{"compound": "CH3CHCHC adsorbed on Ru(10-11)", "method": "rev-vdW-DF2", "minimum adsorbate–surface C–Ru distance [Å]": 2.05, "longest intra-adsorbate C-C bond length [Å]": 1.50, "longest carbon-hydrogen bond length in the adsorbate [Å]": 1.10}